Calculated properties

At the level of a mean-field microkinetic model on r2SCAN+rVV10//rev-vdW-DF2 (worse than guessing on published processes), thermal Mo ALD on Mo(321) (MoO2(acac)2/purge/B2H6/purge) (doses: 10 Pa for 2 s then 100 Pa for 10 s, with 5 s purges, acac: acetylacetonate) (remark: this model missed its lab check; every site acts as a step edge in the model; the precursor already loosens a ligand as it lands; the model has no sink for the precursor's carbon, so any that stays limits growth; saturation is unsure, as dense layers rebuild the surface; no growth of Mo, with solid B6O favoured; that may be false, as this functional puts deposition too far uphill) shows a net areal density of Mo atoms added per cycle at 100 °C of 0.00 atoms/nm².